TiGeO4 in C2/m; r2SCAN; theoretical bandgap energy 3.21 eV
Cu4SiGeTe6 in Cm; HSE06; theoretical bandgap energy 0.00 eV
LaZn2As2(10-11) in P-3m1, 9.7 Å slab; PBEsol; theoretical bandgap energy 0.00 eV
Cd3S2Se(10-10) in P63mc, 3.6 Å slab; HSE12s; theoretical bandgap energy 2.82 eV
Mg2SeI2 in P-3m1, 2D sheet, 3-layer; PBEsol+D3(BJ); theoretical bandgap energy 2.51 eV
MgSc3Ru2 in P4/mmm; HISS; theoretical bandgap energy 0.00 eV
L21 TiCu2Al(1 1 0), 4.2 Å slab; r2SCAN+D3(BJ); theoretical bandgap energy 0.00 eV
IrCo2Ni, (11-20) film, about 8 Å thick, with Rh for the outermost Co; HISS; theoretical bandgap energy 0.00 eV
RhIn2, slab cut parallel to the (10-10) plane, approximately 13 Å thick; vdW-DF-cx; theoretical bandgap energy 0.00 eV
La3ZnIn2 in P4/mmm; r2SCAN+rVV10+SOC; theoretical bandgap energy 0.00 eV
Ca5ZnO6(0 1 0) in C2/m, 5.0 Å slab; HISS; theoretical bandgap energy 2.67 eV
platinum monoboride (PtB), slab cut parallel to the (11-20) plane, roughly 9 Å in thickness, outermost Pt sites occupied by Ni; HSE06; theoretical bandgap energy 0.00 eV